Within r2SCAN meta-GGA, tetragonal Ra$_3$Np$_2$N$_6$ (I4/mmm, no. 139) is found to have a calculated band gap including spin-orbit coupling of 0.00 eV.

cubic Rh$_2$MnGa (Fm$\bar{3}$m, no. 225) was studied in r2SCAN meta-GGA, where its shear modulus μ equals 83.6 GPa, its Young's modulus equals 220 GPa, its Poisson's ratio (μ) equals 0.32, its calculated density equals 10 g/cm3, its modulus of hydrostatic compression equals 199 GPa and its universal elastic anisotropy index equals 0.83.

orthorhombic Ba$_4$AuAsO (Cmcm, no. 63) was studied in r²SCAN+rVV10, where its K$_0$ equals 40 GPa.

tetragonal Mg$_2$ZrRh (P4mm, no. 99) was studied in r2SCAN meta-GGA, where its shear modulus μ equals 30.0 GPa, its Young's modulus equals 78.5 GPa, its Poisson's ratio (μ) equals 0.31, its calculated density equals 5.16 g/cm3, its modulus of hydrostatic compression equals 66.9 GPa and its universal elastic anisotropy index equals 4.6.

Within r2SCAN meta-GGA, monoclinic Cs$_2$Hg$_3$F$_8$ (C2/m, no. 12) is found to have a ΔE$_f$ of -2.02 eV atom⁻¹.

Within HSE06 hybrid DFT, monoclinic Ba$_2$CaCuMn$_2$F$_{14}$ (C2/c, no. 15) is found to have a calculated bandgap energy of 3.85 eV.

Hf6Sn2Si (P-62m) was studied in r2SCAN meta-GGA, where its ω$_p$ equals 2.90 eV, its root-mean-square Fermi velocity equals 4.50 ×10⁵ m/s, its resistivity–mean free path product (ρλ) equals 26.3 ×10⁻¹⁶ Ω m², its minimum unscreened plasma frequency equals 1.81 eV, its ħω_p (max) equals 4.33 eV and its resistivity–mean free path product along the best axis equals 11.6 ×10⁻¹⁶ Ω m².

Within r2SCAN meta-GGA, NaLi3Zn4F12 (Im-3) is found to have an electric field gradient asymmetry η at the zinc nucleus of 0.00, an absolute value of eQV_zz/h at the zinc nucleus of 0.756 MHz, a highest NQR transition frequency for Zn of 0.227 MHz, a fluorine electric field gradient (V$_{zz}$) of 7.31 ×10²¹ V/m² and an electric field gradient asymmetry η at the fluorine nucleus of 0.44.

tetragonal Sc$_5$IrCu$_4$ (P4/mmm, no. 123) was studied in r2SCAN meta-GGA, where its worst-axis resistivity scaling figure of merit ρ$_0$ × λ equals 14.4 ×10⁻¹⁶ Ω m².

Within r²SCAN+U, monoclinic Li$_3$CoMnO$_5$ (C2/m, no. 12) is found to have a magnetic moment of 0.00 Bohr magnetons per atom.

orthorhombic Sr$_6$MgSi$_2$ (Immm, no. 71) was studied in r2SCAN meta-GGA, where its nearest-neighbour spacing d(Si–Si) equals 2.47 Å, its Sr–Si nearest-neighbor distance equals 3.22 Å and its Sr–Mg nearest-neighbor distance equals 3.52 Å.

Within r2SCAN meta-GGA, orthorhombic Zr$_2$IrAu (Amm2, no. 38) is found to have a real relative permittivity (n² − k²) at 633 nm of 2.5 and an absorptive part ε$_2$ of the complex permittivity for 633 nm light of 17.

Ba6Ti5OS15 (C2221) was studied in r2SCAN meta-GGA, where its elastic constant C$_{11}$ equals 92.5 GPa, its elastic constant C$_{12}$ equals 31.6 GPa, its elastic constant C$_{13}$ equals 26.5 GPa, its elastic constant C$_{22}$ equals 99.5 GPa, its elastic constant C$_{23}$ equals 37.1 GPa and its elastic constant C$_{33}$ equals 81.0 GPa.

Within r2SCAN meta-GGA, CrPt6Au (P4/mmm) is found to have a K$_0$ of 236 GPa.

Within r²SCAN+rVV10, C7H8N6O2S (P-1) is found to have a H–N nearest-neighbor distance of 1.02 Å, a C–H nearest-neighbor distance of 1.08 Å, an O–N nearest-neighbor distance of 1.23 Å, a C–N nearest-neighbor distance of 1.29 Å and a C–S nearest-neighbor distance of 1.74 Å.

Within r²SCAN+rVV10 shifted to the HSE06 gap, orthorhombic Ba$_2$ZnHfS$_5$ (Cmc2$_1$, no. 36) is found to have a real part of the refractive index for E ∥ a at 589 nm of 2.65, a RI at 589 nm (along b) of 2.57 and a n (E ∥ c, λ = 589 nm) of 2.45.

Within r2SCAN meta-GGA, triclinic RaAlSi$_5$O$_2$N$_7$ (P1, no. 1) is found to have an n-type DOS effective mass of 0.41 m_0, an effective DOS N$_c$ (T = 300 K) of 6.5e+18 cm⁻³, a splitting between the lowest and second-lowest conduction bands of 0.63 eV, a hole effective mass m$_h$* of 1.8 m_0, a DOS effective mass m*$_{DOS}$ (holes) of 2.0 m_0 and an effective DOS N$_v$ (T = 300 K) of 6.9e+19 cm⁻³.

Within r2SCAN meta-GGA, tetragonal Y$_2$Au$_3$Al$_4$Sn (P$\bar{4}$m2, no. 115) is found to have an Y 4d PDOS per atom integrated over occupied states of 2.1, an occupied Y 4d band centre relative to E$_F$ of -2.34 eV, an Au 5d PDOS per atom integrated over occupied states of 9.5, an occupied Au 5d band centre relative to E$_F$ of -5.81 eV, an Al 3p PDOS per atom integrated over occupied states of 2.4 and an occupied Al 3p band centre relative to E$_F$ of -3.61 eV.

monoclinic As$_2$S$_3$O$_{12}$ (P2$_1$/c, no. 14) was studied in r²SCAN+rVV10, where its elastic constant C$_{11}$ equals 95.4 GPa, its elastic constant C$_{12}$ equals 17.6 GPa, its elastic constant C$_{13}$ equals 19.2 GPa, its elastic constant C$_{22}$ equals 34.6 GPa, its elastic constant C$_{23}$ equals 13.1 GPa and its elastic constant C$_{33}$ equals 27.5 GPa.

Within r²SCAN+U shifted to the HSE06 gap, trigonal NaNiScF$_6$ (P$\bar{3}$1c, no. 163) is found to have a direct absorption onset at α = 1 μm⁻¹ of 6.66 eV, a calculated offset of the absorption onset above the band gap of 0.06 eV, a direct absorption onset at α = 10 μm⁻¹ of 7.70 eV, an α at 589 nm (direct transitions only) of 0.00 per μm and an ideal solar cell efficiency η (thickness L = 0.5 μm, direct absorption) of 0.0 %.

monoclinic CaFe$_2$Cl$_8$ (C2/c, no. 15) was studied in r²SCAN+U+rVV10 shifted to the HSE06 gap, where its refractive index n at 65° from [100] (λ = 589 nm) equals 1.82, its principal refractive index at 589 nm (axis inclined 22° to c) equals 1.86 and its RI at 589 nm (along b) equals 1.90.

monoclinic Hf$_2$Ta$_3$Ge$_4$ (P2$_1$/c, no. 14) was studied in r2SCAN meta-GGA, where its electronic DOS at the Fermi energy equals 0.32 per eV per atom.

Within r2SCAN meta-GGA, tetragonal TiCr$_2$B$_2$ (I4/mmm, no. 139) is found to have a volume-normalised absorption cross-section of a small spherical particle in water over 400–700 nm of 10 μm²/μm³ and a volume-normalised absorption cross-section of a small spherical particle in water over 700–1350 nm of 4.2 μm²/μm³.

Within r2SCAN meta-GGA, tetragonal Mg$_4$In$_4$Ga (I4/mmm, no. 139) is found to have a Ga 4p PDOS per atom integrated over occupied states of 2.2 and an occupied Ga 4p band centre relative to E$_F$ of -3.30 eV.

monoclinic Rb$_2$ThUS$_6$ (P2$_1$/c, no. 14) was studied in r²SCAN+rVV10, where its U–S nearest-neighbor distance equals 2.54 Å, its Th–S nearest-neighbor distance equals 2.74 Å and its Rb–S nearest-neighbor distance equals 3.44 Å.

trigonal Zr$_6$C$_5$ (P3$_1$12, no. 151) was studied in r2SCAN meta-GGA, where its Zr 4d contribution to N(E$_F$) in states per eV per Zr atom equals 0.35 and its C 2p contribution to N(E$_F$) in states per eV per C atom equals 0.097.

ScVB4 (P6/mmm) was studied in r2SCAN meta-GGA, where its elastic constant C$_{11}$ equals 625 GPa, its elastic constant C$_{12}$ equals 61.1 GPa, its elastic constant C$_{13}$ equals 90.5 GPa, its elastic constant C$_{33}$ equals 442 GPa and its elastic constant C$_{44}$ equals 240 GPa.

Within r²SCAN+U, Tl2Pu2Cl7 (Cmmm) is found to have a ΔE$_f$ of -1.99 eV atom⁻¹.

orthorhombic V$_3$Mo$_2$B$_6$ (Cmmm, no. 65) was studied in r2SCAN meta-GGA, where its elastic constant C$_{44}$ equals 227 GPa, its elastic constant C$_{55}$ equals 253 GPa and its elastic constant C$_{66}$ equals 224 GPa.

Within r²SCAN+U shifted to the HSE06 gap, monoclinic Tl$_3$CuMn$_2$Cl$_9$ (C2/m, no. 12) is found to have a calculated offset of the absorption onset above the band gap of 0.00 eV, a direct absorption onset at α = 10 μm⁻¹ of 2.09 eV, an α at 589 nm (direct transitions only) of 12 per μm and an ideal solar cell efficiency η (thickness L = 0.5 μm, direct absorption) of 31.4 %.

monoclinic Ti(SO$_4$)$_2$·2H$_2$O (P2$_1$/c, no. 14) was studied in r²SCAN+rVV10, where its avg. Bader charge (Ti) equals 2.45 e, its avg. Bader charge (H) equals 0.68 e, its avg. Bader charge (S) equals 4.09 e and its avg. Bader charge (O) equals -1.33 e.

Within r2SCAN meta-GGA, hexagonal DyAgSn (P6$_3$mc, no. 186) is found to have a reflectance trough wavelength of 410 nm and a minimum reflectance of the dip of 44 %.